Computed values

am-HfO2 with 6.7 F per nm² of surface, top Hf atom (originally bonded to 5 F and 1 O) carrying 2 H (the surface has 2 F fewer), 1.19 nm² supercell; r2SCAN+rVV10 (remark: one patch of a glass that a learned potential made; the surface is metastable, as it has a lower form); Bader charge of the Hf atom 2.64 e; total Bader charge of the ligands -1.17 e; outward displacement of the Hf atom -0.12 Å; length of the Hf atom's shortest bond to the surface 1.97 Å; number of the Hf atom's remaining bonds to the surface 3